First-principles data

Na6PdF8 in Fm-3m was studied in HSE06, where its calculated band-gap energy equals 4.01 eV.
Within r²SCAN, RhZn3Ga in P213 is found to have an abs. cross section per particle volume (small sphere in water, 400–700 nm) of 12 μm²/μm³ and an abs. cross section per particle volume (small sphere in water, 700–1350 nm) of 4.4 μm²/μm³.